Computed values

SnGe2SiO8 (Pm), -1.5% uniaxial strain along [010]; MACE-MPA-0 (machine-learned potential); energy relative to the unstrained cell: 2.445 meV/atom; uniaxial stress, positive in tension: -5.275 GPa
rock-salt AgCl (Fm-3m), -1.5% uniaxial strain along [001]; DFT (LDA); energy relative to the unstrained cell: 0.895 meV/atom; uniaxial stress, positive in tension: -0.996 GPa
MgZnW2O8 (P2), +2.4% uniaxial strain along [001], other dimensions held; PET-OMAD-S+D3(BJ) (machine-learned potential); energy relative to the unstrained cell: 5.299 meV/atom; uniaxial stress, positive in tension: 6.392 GPa
Co2Ni2CuPd (P3m1), +2% axial strain in the [0001] direction; MACE-MPA-0 (machine-learned potential); energy relative to the unstrained cell: 4.241 meV/atom; uniaxial stress, positive in tension: 5.573 GPa
ZrTiN2 (P4/mmm), biaxially strained by +0.75% in the (100) plane; MACE-MPA-0 (machine-learned potential); energy relative to the unstrained cell: 1.701 meV/atom; mean in-plane stress, positive in tension: 3.249 GPa
Hg5SeTe4 (Cm), biaxially strained by +1% in the (001) plane; Stillinger-Weber (force field); energy relative to the unstrained cell: 1.125 meV/atom; mean in-plane stress, positive in tension: 0.558 GPa
titanium monosilicide (Cmmm), -1% axial strain in the [010] direction; MACE-MPA-0 (machine-learned potential); energy relative to the unstrained cell: 0.160 meV/atom; uniaxial stress, positive in tension: -0.341 GPa
Sr2ZnMoO6 (Fm-3m), +0.75% biaxial strain in the (110) plane; MACE-MPA-0 (machine-learned potential); energy relative to the unstrained cell: 1.071 meV/atom; mean in-plane stress, positive in tension: 1.746 GPa
MgZn4O5 (I-4), biaxially strained by -2% in the (001) plane; MACE-MPA-0 (machine-learned potential); energy relative to the unstrained cell: 3.415 meV/atom; mean in-plane stress, positive in tension: -2.219 GPa
Al4ZrC4 (P-3m1), uniaxial ε_[1-100] = -3%, ε⊥ = 0; SevenNet-0 (machine-learned potential); energy relative to the unstrained cell: 10.79 meV/atom; uniaxial stress, positive in tension: -9.765 GPa
ScAl3C3 (P6_3/mmc), -0.5% axial strain in the [0001] direction; DFT-r2SCAN; energy relative to the unstrained cell: 0.341 meV/atom; uniaxial stress, positive in tension: -1.632 GPa
SnSiGe2 (P3m1), -3% axial strain in the [11-20] direction; PET-OMat-S (machine-learned potential); energy relative to the unstrained cell: 7.467 meV/atom; uniaxial stress, positive in tension: -3.043 GPa
BaSrTiSnO6 (F-43m), -4.5% biaxial strain in the (001) plane, other dimensions held; DFT (LDA); energy relative to the unstrained cell: 82.57 meV/atom; mean in-plane stress, positive in tension: -26.56 GPa
Ir3Ni3GeSi2 (P-6), biaxially strained by -2.25% in the (0001) plane; PET-OMat-S (machine-learned potential); energy relative to the unstrained cell: 9.694 meV/atom; mean in-plane stress, positive in tension: -5.681 GPa
Au2P3 (C2/m), +1.6% axial strain in the [010] direction; LAK; energy relative to the unstrained cell: 1.657 meV/atom; uniaxial stress, positive in tension: 1.706 GPa
L10 PtPd, biaxially strained by -1.5% in the (001) plane; EAM (force field); energy relative to the unstrained cell: 4.575 meV/atom; mean in-plane stress, positive in tension: -3.339 GPa
Ga5AlN6 (P31m), biaxially strained by +3% in the (0001) plane; DFT-PBEsol; energy relative to the unstrained cell: 25.18 meV/atom; mean in-plane stress, positive in tension: 11.57 GPa
HgZn3Se2Te2 (P3m1), +3% biaxial strain in the (0001) plane; DFT-PBE; energy relative to the unstrained cell: 11.37 meV/atom; mean in-plane stress, positive in tension: 2.283 GPa
TaWMoN3 (P3m1), biaxially strained by +1% in the (0001) plane; PET-MAD-S 1.6 (machine-learned potential); energy relative to the unstrained cell: 3.614 meV/atom; mean in-plane stress, positive in tension: 5.526 GPa
Co2RuO4 (Imma), -2% uniaxial strain along [010]; CHGNet 0.3.0 (machine-learned potential); energy relative to the unstrained cell: 1.222 meV/atom; uniaxial stress, positive in tension: -1.739 GPa
W4SSe7 (P3m1), -2% axial strain in the [11-20] direction; MACE-MPA-0+D3(BJ) (machine-learned potential); energy relative to the unstrained cell: 5.133 meV/atom; uniaxial stress, positive in tension: -4.139 GPa
Ba2ZrTiO6 (P4/mmm), biaxially strained by -2% in the (110) plane; DFT-PBE; energy relative to the unstrained cell: 12.33 meV/atom; mean in-plane stress, positive in tension: -6.955 GPa
anatase (titania), +1% axial strain in the [110] direction; DFT-PBEsol; energy relative to the unstrained cell: 0.584 meV/atom; uniaxial stress, positive in tension: 1.716 GPa
tetragonal strontium molybdate(VI), +3% shear deformation between [001] and [110]; DFT-PBE; energy relative to the unstrained cell: 1.305 meV/atom; shear stress: 0.911 GPa